Computed values

Formula & Case & Theory & Remark & Result \\
\hline
amorphous HfO2 surface bearing 6.7 OH groups per nm² & reaction Mo(C6H6)2 → Mo(C6H6)* + C6H6, lateral cell area 1.19 nm², under 10 Pa of gas & transition-state theory on HSE06-D3(BJ)//r²SCAN+rVV10 & r2SCAN+rVV10 missed its lab check on sticking probabilities; a lower path may exist; one patch of a glass that a learned potential made; the saddle covers only part of the step; the saddle may be that of another motion & Arrhenius activation energy Ea with the adsorbed state as initial state, T = 250 °C 1.79 eV; log k (base 10, k in s⁻¹) for the surface reaction from the adsorbed state at 250 °C -4.6; log10(k_−1/s⁻¹) for the reverse step at 250 °C 8.3 \\
pristine TiN(100) & reaction SiMe3Cl → SiMe3* + Cl* (SiMe3Cl = chlorotrimethylsilane), lateral cell area 1.16 nm², under 10 Pa of gas & transition-state theory on rev-vdW-DF2//r²SCAN+rVV10 & this method missed its lab check on sticking probabilities; its electronic state is in doubt & Arrhenius activation energy Ea with the adsorbed state as initial state, T = 250 °C 0.88 eV; log k (base 10, k in s⁻¹) for the surface reaction from the adsorbed state at 250 °C 3.9; log10(k_−1/s⁻¹) for the reverse step at 250 °C 3.0; log10 of the forward turnover frequency in s⁻¹ at 250 °C, neglecting the reverse reaction -3.4 \\
amorphous SiO2 with 4.1 OH per nm² & reaction O-H* + MoO2Cl2 → O-MoO2Cl* + HCl at a full inhibitor layer of CF3COOH (bound by CF3COOH + OH* → C2O2F3* + H2O; 3.4 per nm²), less one molecule per cell,, 1.45 nm² cell, gas at 10 Pa & transition-state theory on ωB97M-V//r²SCAN+rVV10 & not checked against measurements; one patch of a glass that a learned potential made; the slab has a lower form; with estimated vibrations & Arrhenius activation energy Ea with the adsorbed state as initial state, T = 400 °C 0.96 eV; log k (base 10, k in s⁻¹) for the surface reaction from the adsorbed state at 400 °C 4.3; log10(k_−1/s⁻¹) for the reverse step at 400 °C 7.8; log10 of the reactive sticking coefficient at 400 °C -7.6 \\
amorphous Al2O3 surface bearing 7.2 OH groups per nm² & reaction Mo(CO)6 → Mo(CO)5* + CO at a full inhibitor layer of (dimethylamino)dimethyl(octyl)silane (bound by SiMe2(nOct)(NMe2) + H* → SiC10H23* + C2H7N; 2.7 per nm²), less one molecule per cell,, lateral cell area 1.11 nm², under 10 Pa of gas & transition-state theory on HSE06-D3(BJ)//r²SCAN+rVV10 & not checked against measurements; an unconfirmed saddle; one patch of a glass that a learned potential made; the slab has a lower form; with estimated vibrations & Arrhenius activation energy Ea with the adsorbed state as initial state, T = 250 °C 1.87 eV; log k (base 10, k in s⁻¹) for the surface reaction from the adsorbed state at 250 °C -5.8; log10(k_−1/s⁻¹) for the reverse step at 250 °C 6.6; log10 of the reactive sticking coefficient at 250 °C -17.3 \\